Simulation summary

compound	symmetry	method	remark	result
Cs2WO2S2	C2/c	r2SCAN+rVV10+SOC	-	calculated bandgap energy 2.89 eV
tetragonal Ni6Ga4AlIn	I4/mmm	MACE-MPA-0 (machine-learned potential)	-	lowest optical phonon frequency at Γ (imaginary shown as negative) 63.66 1/cm
cubic FeGa	Pm-3m	r2SCAN+SOC	-	electronic DOS in a window of about ±0.2 eV centered on the Fermi energy 1.001 states/eV per atom; largest on-site spin moment 2.423 μ_B; maximum absolute local orbital moment 0.079 μ_B
orthorhombic NbWAu8	Cmmm	HSE03	-	calculated bandgap energy 0.00 eV
monoclinic ordered TiTa0.5Nb0.5C2	P2/m	optB86b-vdW	-	electronic DOS in a window of about ±0.2 eV centered on the Fermi energy 0.314 states/eV per atom
orthorhombic Mg2CuAl	Amm2	PET-OMAD-S (machine-learned potential)	-	atomic volume 17.4 Å^3/atom
orthorhombic MgZn2SSe2	Cmc2_1	DFT (PBEsol)	without LO-TO splitting	highest phonon wavenumber at q = 0 (without LO–TO splitting) 337 1/cm
CrFePt2	I-4m2	r2SCAN meta-GGA	-	atomic volume 14.2 Å^3/atom